{"compound": "SiO2", "space_group": "P6222", "system": "+1.5% biaxial strain in the (10-10) plane", "method": "GGA-PBEsol", "lowest zone-centre optic mode frequency (negative when imaginary) [cm⁻¹]": -31.98}
{"compound": "Zn4Mg3O7", "space_group": "R3m", "system": "R3m configuration, 29% heteroatomic pairs", "method": "rigid-ion Morse (force field)", "lowest zone-centre optic mode frequency (negative when imaginary) [cm⁻¹]": 41.75}
{"compound": "cubic Pb2MgTeO6", "system": "biaxially strained by +0.75% in the (001) plane", "method": "PET-OMAD-S (machine-learned potential)", "lowest zone-centre optic mode frequency (negative when imaginary) [cm⁻¹]": -145.1}
{"compound": "B2 MoTa", "system": "[001]–[110] shear strain: +3.6%", "method": "EAM (force field)", "lowest zone-centre optic mode frequency (negative when imaginary) [cm⁻¹]": 161.7}
{"compound": "L12 Ir3Pa", "system": "biaxially strained by +2.4% in the (001) plane", "method": "r²SCAN", "lowest zone-centre optic mode frequency (negative when imaginary) [cm⁻¹]": 113.2}
{"compound": "AlZnScO4", "space_group": "R3m", "system": "biaxially strained by +2% in the (0001) plane", "method": "GGA-PBEsol", "lowest zone-centre optic mode frequency (negative when imaginary) [cm⁻¹]": 109.4}
{"compound": "In2BSb3", "space_group": "Imm2", "method": "PET-OMat-S (machine-learned potential)", "lowest zone-centre optic mode frequency (negative when imaginary) [cm⁻¹]": 41.23}
{"compound": "AlCd2", "space_group": "I4/mmm", "method": "GGA-PBE", "lowest zone-centre optic mode frequency (negative when imaginary) [cm⁻¹]": 83.47}
{"compound": "ordered Si0.375Ge0.625", "space_group": "P-43m", "method": "r²SCAN", "lowest zone-centre optic mode frequency (negative when imaginary) [cm⁻¹]": 94.55}
{"compound": "CuO", "space_group": "P4_2/mmc", "system": "biaxially strained by -1.5% in the (001) plane", "method": "PET-OMAD-S (machine-learned potential)", "lowest zone-centre optic mode frequency (negative when imaginary) [cm⁻¹]": 160.9}
{"compound": "PtSSe", "system": "isolated sheet, under an in-plane biaxial strain of +1.6%", "method": "SevenNet-0 (machine-learned potential)", "lowest zone-centre optic mode frequency (negative when imaginary) [cm⁻¹]": 121.8}
{"compound": "Al2O3", "space_group": "R-3", "system": "uniaxial [0001] strain of +2%", "method": "PBE+D3(BJ)", "lowest zone-centre optic mode frequency (negative when imaginary) [cm⁻¹]": 265.7, "mean clamped-ion dielectric constant": 3.146, "directionally averaged long-wavelength refractive index": 1.774, "optical anisotropy Δn (ne − no)": -0.034, "experiment": "unstrained Al2O3 (amorphous): electronic permittivity = 3.2; unstrained Al2O3 (corundum, R-3c): size of the birefringence = 0.008 (ruby and sapphire varieties); unstrained Al2O3 (sapphire, R-3c): refractive index = 1.755 (single crystal, at 1010 nm, slightly birefringent)"}
{"compound": "CuAgCl2", "space_group": "P3m1", "system": "biaxially strained by -2.4% in the (0001) plane", "method": "PET-OMat-S (machine-learned potential)", "lowest zone-centre optic mode frequency (negative when imaginary) [cm⁻¹]": 21.11}
{"compound": "AlGaPSb", "space_group": "P3m1", "method": "GGA-PBEsol", "lowest zone-centre optic mode frequency (negative when imaginary) [cm⁻¹]": 50.58}
{"compound": "PdPb2", "space_group": "I4/mmm", "method": "r2SCAN+rVV10", "remark": "doubtful: differences from other cells or methods may come from unequal k-meshes, smearings or other settings", "lowest zone-centre optic mode frequency (negative when imaginary) [cm⁻¹]": 46.37}
{"compound": "ordered Hg0.5Zn0.5Te", "space_group": "R3m", "system": "biaxially strained by +2% in the (0001) plane", "method": "GGA-PBEsol", "lowest zone-centre optic mode frequency (negative when imaginary) [cm⁻¹]": 27.90}
{"compound": "wurtzite ZnS", "space_group": "P63mc", "method": "GGA-PBE", "lowest zone-centre optic mode frequency (negative when imaginary) [cm⁻¹]": 67.01, "mean clamped-ion dielectric constant": 5.847, "experiment": "ZnS (zincblende, F-43m): electronic permittivity = 5.07"}
{"compound": "Ni2Fe3", "space_group": "C2/m", "method": "SevenNet-0 (machine-learned potential)", "lowest zone-centre optic mode frequency (negative when imaginary) [cm⁻¹]": 83.06}
{"compound": "2H-PbI2", "system": "biaxially strained by -3.6% in the (0001) plane", "method": "PBE+D3(BJ)", "lowest zone-centre optic mode frequency (negative when imaginary) [cm⁻¹]": 65.97, "mean clamped-ion dielectric constant": 6.435, "directionally averaged long-wavelength refractive index": 2.537, "experiment": "unstrained PbI2 (P-3m1): electronic permittivity = 5.9 (along c, infrared reflectivity), refractive index = 2.7"}
{"compound": "Zn3Cd2S3Se2", "space_group": "R3m", "method": "MACE-MPA-0+D3(BJ) (machine-learned potential)", "lowest zone-centre optic mode frequency (negative when imaginary) [cm⁻¹]": 18.27}
{"compound": "Hf2SnGeO8", "space_group": "Immm", "system": "+2.4% uniaxial strain along [100]", "method": "GGA-PBEsol", "lowest zone-centre optic mode frequency (negative when imaginary) [cm⁻¹]": 33.93, "mean clamped-ion dielectric constant": 4.685, "directionally averaged long-wavelength refractive index": 2.164}
{"compound": "ordered Ta0.5Nb0.5Ru", "space_group": "P4/mmm", "system": "biaxially strained by -1.2% in the (001) plane", "method": "PET-OMat-S (machine-learned potential)", "lowest zone-centre optic mode frequency (negative when imaginary) [cm⁻¹]": 104.9}
{"compound": "rutile HfO2", "system": "biaxially strained by +1.5% in the (001) plane", "method": "GGA-PBE", "lowest zone-centre optic mode frequency (negative when imaginary) [cm⁻¹]": 95.43}
{"compound": "Al2YLaO6", "space_group": "P4/mmm", "method": "MACE-MPA-0+D3(BJ) (machine-learned potential)", "lowest zone-centre optic mode frequency (negative when imaginary) [cm⁻¹]": -36.49}